First-principles data

1. Bi₄V₂O₁₁ in P1, no. 1: r²SCAN electrons per atom (filled shells, Bi 6s) 1.8, band centre from the valence band top (filled shells, Bi 6s) -8.08 eV, electrons per atom (filled shells, Bi 6p) 1.3, band centre from the valence band top (filled shells, Bi 6p) -3.60 eV, electrons per atom (filled shells, V 3d) 2.9, band centre from the valence band top (filled shells, V 3d) -3.68 eV
2. CsRb3Cd2Ge2 in Pm: r²SCAN electrons per atom (filled shells, Ge 4s) 1.8, band centre from the valence band top (filled shells, Ge 4s) -7.29 eV, electrons per atom (filled shells, Ge 4p) 3.9, band centre from the valence band top (filled shells, Ge 4p) -1.05 eV
3. Ca4Zn3Sn in R-3m: r²SCAN electrons per atom (filled shells, Zn 3d) 10, band centre from the Fermi level (filled shells, Zn 3d) -7.21 eV, electrons per atom (filled shells, Sn 5s) 1.7, band centre from the Fermi level (filled shells, Sn 5s) -7.18 eV, electrons per atom (filled shells, Sn 5p) 4.2, band centre from the Fermi level (filled shells, Sn 5p) -1.72 eV
4. CrRhAs₂ in Pmn2₁, no. 31: r²SCAN electrons per atom (filled shells, Cr 3d) 5.0, band centre from the Fermi level (filled shells, Cr 3d) -2.45 eV, electrons per atom (filled shells, Rh 4d) 8.3, band centre from the Fermi level (filled shells, Rh 4d) -3.32 eV, electrons per atom (filled shells, As 4s) 1.6, band centre from the Fermi level (filled shells, As 4s) -11.96 eV